monoclinic KBa₁₄LaSc₁₆O₄₀ (Pm)
functional: r2SCAN meta-GGA
formation energy per atom: -3.4 eV atom⁻¹

trigonal AcO (P3m1)
functional: r2SCAN+rVV10
formation energy per atom: -3.0 eV atom⁻¹

orthorhombic Mo₃GaSi₅ (Fmm2)
functional: r2SCAN meta-GGA
formation energy per atom: -0.4 eV atom⁻¹

monoclinic Cd₅Al₄S₁₁ (C2)
functional: r2SCAN+rVV10
formation energy per atom: -1.0 eV atom⁻¹

monoclinic BiNb₃O₉ (P2₁), ISPIN = 1
functional: r2SCAN meta-GGA
formation energy per atom: -2.6 eV atom⁻¹

HPC-bismuth oxide
functional: r2SCAN meta-GGA
formation energy per atom: -1.2 eV atom⁻¹
experiment: Bi2O3 (P21/c): formation enthalpy = -137.8 kcal/mol

Ba4PoS3 (C2/m)
functional: r2SCAN+rVV10
formation energy per atom: -2.3 eV atom⁻¹

trigonal Re₃CO (P3̄m1)
functional: r2SCAN meta-GGA
formation energy per atom: -0.5 eV atom⁻¹

orthorhombic SrIrO₃ (Pnma), ISPIN = 1
functional: r2SCAN meta-GGA
formation energy per atom: -1.8 eV atom⁻¹

tetragonal Ba₃SiTe₃Se₂ (P42₁2)
functional: SCAN
formation energy per atom: -1.5 eV atom⁻¹

V2MoO8 (P-3m1)
functional: r2SCAN+D4
formation energy per atom: -2.3 eV atom⁻¹

hexagonal Ag₃₅Se (P6̄m2)
functional: r2SCAN meta-GGA
formation energy per atom: 0.0 eV atom⁻¹